* Co at the Σ5 (210)[001] symmetric tilt grain boundary in fcc Cu, one solute atom per 0.86 nm²: RPBE (remark: the same calculation in r2SCAN missed its lab check) segregation energy from a substitutional site in bulk Cu (negative if bound) (most stable site) 0.07 eV